DFT results

When Ta₂Nb₃VN₆ in P3m1 (P3m1 ordering, 5% unlike pairs) is calculated with r2SCAN meta-GGA, the total energy minus that of the P3m1 configuration in which 10% of pairs are unlike is 0.862 meV/atom.